With r2SCAN, we obtain for ScTaAl2 (Pmmm) an avg. spin mag. moment per Sc (own + induced) of 0.37 Bohr magnetons.
With r2SCAN, we obtain for HfMnSb (Pnma) an avg. spin mag. moment per Mn (own + induced) of 3.01 Bohr magnetons.
Calculations on RbTlFeBr4 (P21) with r2SCAN+U+rVV10 yield an avg. spin mag. moment per Fe (own + induced) of 4 Bohr magnetons.
With r2SCAN+U, we obtain for CoAlTeO6 (C2/c) an avg. spin mag. moment per Co (own + induced) of 4 Bohr magnetons.
With r2SCAN+U+rVV10, we obtain for AgMn5Cl12 (C2/m) an avg. spin mag. moment per Ag (own + induced) of 1 Bohr magnetons.
With r2SCAN, we obtain for Na5OsO6 (C2/m) an avg. spin mag. moment per Os (own + induced) of 1 Bohr magnetons.
With r2SCAN+U, we obtain for Mg3MnO2(BO3)2 (C2/m) an avg. spin mag. moment per Mn (own + induced) of 3 Bohr magnetons.
With r2SCAN+U+rVV10, we obtain for Cd3MnCl8 (R-3m) an avg. spin mag. moment per Mn (own + induced) of 5 Bohr magnetons.
Calculations on CsSrMoF6 (Imma) with r2SCAN+U yield an avg. spin mag. moment per Mo (own + induced) of 3 Bohr magnetons.
With r2SCAN+U, we obtain for BaCrF4 (C2/m) an avg. spin mag. moment per Cr (own + induced) of 4 Bohr magnetons.
With r2SCAN+U, we obtain for K2VCl4F2 (C2/m) an avg. spin mag. moment per V (own + induced) of 1 Bohr magnetons.
With r2SCAN+rVV10, we obtain for CuC4N10H10Br2 (P-1) an avg. spin mag. moment per Cu (own + induced) of 1 Bohr magnetons.
With r2SCAN, we obtain for zinc blende manganese telluride an avg. spin mag. moment per Mn (own + induced) of 4.8 Bohr magnetons.
Calculations on Ca2MnTe3 (Cmcm) with r2SCAN yield an avg. spin mag. moment per Mn (own + induced) of 4.9 Bohr magnetons.
With r2SCAN+rVV10, we obtain for RhF4 (P21/c) an avg. spin mag. moment per Rh (own + induced) of 1 Bohr magnetons.
With r2SCAN+U, we obtain for Li2VF4 (Imma) an avg. spin mag. moment per V (own + induced) of 3 Bohr magnetons.